Li3ScI6 (C2) by r2SCAN => ε_∞ (r2SCAN) 4.29
Cu2HgSnTe2S2 (C2), neutral missing Cu atom (v_Cu), copper-rich environment by r2SCAN => formation enthalpy 0.54 eV
Rb2InGe4As7 (Cm) by r2SCAN+rVV10 => volume 27.6 Å³/atom
behierite (tantalum borate) by r2SCAN+rVV10 => ρ_calc 8.05 g/cm^3, E_compound − E_competing phases -89 meV per atom, cohesive energy 7.33 eV/atom; vs measured: density 7.86 g/cm³ (behierite)
AgCd2AlTe4 (I-42m), (110) surface by band alignment (HSE06, as a correction to r2SCAN+rVV10) (remark: about 0.3 eV more on a face of like energy) => height of the HSE06 conduction band edge above the water reduction level at pH 7 0.29 eV
Ag16Hg8FeSn7Se8S24 (Cm) by r2SCAN+rVV10 => volume 24.7 Å³/atom
Ga4SnSb2Te (I-4), carriers: holes by HSE06 => smallest eigenvalue of the HSE06 hole effective mass tensor 0.19 m₀, m_h* in the heaviest direction (HSE06) 0.37 m₀, assured HSE06 hole DOS effective mass 0.18 m₀, valence-band N_v*K* at the HSE06 level 0.7, assured p-type complexity factor at the HSE06 level 0.7, minimum same-k energy spacing between the topmost valence band and the next near the valence band maximum in HSE06 0.11 eV
YIn(AsO4)2 (I-4m2) by r2SCAN => ρ_calc 5.28 g/cm^3, E_compound − E_competing phases 27 meV per atom, cohesive energy 5.00 eV/atom
AgZn2GaS4 (I-42m) by the study of doping limits (r2SCAN, against HSE06's band edges) => n-type pinning energy below the CBM 0.82 eV, p-type doping limit relative to the valence band maximum 0.63 eV
(10-10) Ca2Ni12As7 surface (P-6) by RPBE => hydrogen adsorption energy calculated with the RPBE functional -0.43 eV, ΔE_CH3* (RPBE) 0.72 eV, RPBE-calculated ΔE_ads(H) − ΔE_ads(CH3) -1.15 eV
CuGaSeS (I212121) by r2SCAN+rVV10, without spin-orbit coupling, averaged at 300 K, over all directions => average effective mass of holes 0.76 m₀
YAg6Zn6 (Immm) by r2SCAN => computed bandgap energy 0.00 eV
Ru5Rh4 (I4/mmm) by r2SCAN => net magnetic moment μ 0.00 μB per atom
ordered Hf0.875Ti0.125O2 (P-1), Sc replacing Hf (Sc_Hf) by r2SCAN, against HSE06's band edges => donor ionization energy ΔE_D from the conduction band edge 3.69 eV, trap depth of the deepest defect level, relative to the nearest band edge 0.88 eV, acceptor charge transition level referenced to the VBM 0.88 eV
ordered Mg0.0625Hg0.5Zn0.4375O (C2/m) by r2SCANh => ρ_calc 9.10 g/cm^3, E_compound − E_competing phases 60 meV per atom
LaLu8Y7O16(O2)8 (Cm) by r2SCAN => ρ_calc 7.31 g/cm^3, E_compound − E_competing phases 26 meV per atom, cohesive energy 6.49 eV/atom
YFe2GaC (Cmcm) by r2SCAN => modulus of rigidity (G) 56 GPa, E 147 GPa
LiMgF3 (R3c), (01-15) surface by r2SCAN => surface energy per unit area 0.91 J/m^2
VNi4Ge (C2/m), (13-1) surface by r2SCAN => surface energy per unit area 2.00 J/m^2
Ba3In2O5F2 (I4/mmm) by HSE06 with spin-orbit coupling where it matters, over all directions => effective mass of electrons 0.36 m₀
Rb3InAs2 (Ibam) by HSE06 => computed bandgap energy 1.06 eV
Cu2GaAlS4 (I-4) by the study of doping limits (r2SCAN, against HSE06's band edges) => n-type pinning energy below the CBM 1.033 eV, p-type doping limit relative to the valence band maximum -0.27 eV
chalcopyrite AgGaSe2 (I-42d) by r2SCAN+rVV10 => ΔE_f -0.51 eV/atom; vs measured: formation enthalpy -239.4 kJ/mol, or -0.6203 eV/atom (298 K, EMF)
La4Rh2Br3 (P-3m1) by r2SCAN+rVV10 => volume 30.1 Å³/atom
(11-1) AgHg2InSe4 surface (Cm) by r2SCAN+rVV10 => surface energy per unit area 0.32 J/m^2
(221) HfNi4As2 surface (P42/mnm), spin-restricted by r2SCAN => surface energy per unit area 1.53 J/m^2
Ca16Mg7CuBi16 (P1) by r2SCAN+rVV10 => ρ_calc 5.75 g/cm^3, E_compound − E_competing phases 17 meV per atom, cohesive energy 3.19 eV/atom, DOS(E_F) 0.15 per eV per atom
CuSbTe (C2/m) by r2SCAN+rVV10 => modulus of rigidity (G) 20 GPa, E 53 GPa
Y2GaSi (P21/m) by r2SCAN+rVV10 => bulk modulus 84 GPa
sodium carbonate (Na2CO3) (P63/mmc) by HSE06 => computed bandgap energy 5.25 eV
Sc8HfN6 (R-3) by r2SCAN+rVV10 => modulus of rigidity (G) 80 GPa, E 201 GPa
CaZnGa3 (I-4m2) by r2SCAN+rVV10 => bulk modulus 68 GPa